Calculated properties

Pt4Pd3Ni (C2/m), neutral palladium antisite on the platinum site (PdPt) (next to 1 Ni, 7 Pd and 4 Pt), 32-atom cell; SOGGA; near-Fermi-level density of states (DOS, window half-width ≈ 0.4 eV) 1.572 states/eV per atom; spin polarization around the Fermi energy -18.29 %; net magnetic moment of the simulation cell (spin only) 7.841 Bohr magnetons; highest spin magnetic moment among all atomic sites 0.822 Bohr magnetons
Hf2Nb16C15 (C2/m), middle pair; r²SCAN; near-Fermi-level density of states (DOS, window half-width ≈ 0.4 eV) 0.301 states/eV per atom; E(pair) − E(isolated defects) 0.030 eV
Pd4Au3Al (Fmmm); r²SCAN (remark: doubtful: the average over energy may be far from the value at the Fermi level itself, and can even change the other way); near-Fermi-level density of states (DOS, window half-width ≈ 0.4 eV) 0.274 states/eV per atom
Sc6RuBi2 (P-62m), neutral bismuth monovacancy (VBi), 27-atom cell; r²SCAN; near-Fermi-level density of states (DOS, window half-width ≈ 0.4 eV) 0.951 states/eV per atom
Zr4NbCN4 (R-3m), neutral Zr vacancy (next to 6 N), 30-atom cell; optPBE-vdW; near-Fermi-level density of states (DOS, window half-width ≈ 0.4 eV) 0.270 states/eV per atom
TiHf2NbO8 (Pmm2), neutral oxygen monovacancy (VO) (site 5 of 8), 24-atom cell; HSE; near-Fermi-level density of states (DOS, window half-width ≈ 0.4 eV) 0.132 states/eV per atom
L12 VPt3, germanium replacing vanadium (Ge_V), 1 in 8; GGA-PBEsol; near-Fermi-level density of states (DOS, window half-width ≈ 0.4 eV) 0.981 states/eV per atom; spin polarization around the Fermi energy 57.82 %; highest spin magnetic moment among all atomic sites 1.421 Bohr magnetons
Mg4Pd2Sn5 (P2/m), neutral magnesium self-interstitial (Mg_i), 33-atom cell; MS1; near-Fermi-level density of states (DOS, window half-width ≈ 0.4 eV) 0.382 states/eV per atom
CaPd2Ga3 (P6/mmm), tantalum replacing calcium (TaCa), 1 in 6; rev-vdW-DF2; near-Fermi-level density of states (DOS, window half-width ≈ 0.4 eV) 0.402 states/eV per atom
Au3Ag (I4/mmm), lithium replacing gold (LiAu) (site 1 of 2), 1 in 24; GGA-PBEsol; near-Fermi-level density of states (DOS, window half-width ≈ 0.4 eV) 0.282 states/eV per atom
Zr (Fm-3m), titanium on a lattice site (TiZr), 1 in 27; rMS-RPBEl; near-Fermi-level density of states (DOS, window half-width ≈ 0.4 eV) 1.464 states/eV per atom
Ta4AlC3 MAX phase, germanium replacing carbon (GeC) (site 1 of 2), 16.7% Ge; r2SCAN+SOC; near-Fermi-level density of states (DOS, window half-width ≈ 0.4 eV) 0.430 states/eV per atom
Ba2AuCu (Amm2), neutral Au vacancy, 24-atom cell; GGA-PBEsol; near-Fermi-level density of states (DOS, window half-width ≈ 0.4 eV) 0.767 states/eV per atom
Cu7GaAl4 (P-1); HISS; near-Fermi-level density of states (DOS, window half-width ≈ 0.4 eV) 0.169 states/eV per atom
Ti3Pd5 (P4/mmm), Cd substituting for Ti (next to 9 Pd and 5 Ti), 8.33% Cd; HISS; near-Fermi-level density of states (DOS, window half-width ≈ 0.4 eV) 0.402 states/eV per atom
Ti8N4O (P-4m2), neutral nitrogen monovacancy (VN) (site 3 of 3), 26-atom cell; DFT-LDA; near-Fermi-level density of states (DOS, window half-width ≈ 0.4 eV) 0.654 states/eV per atom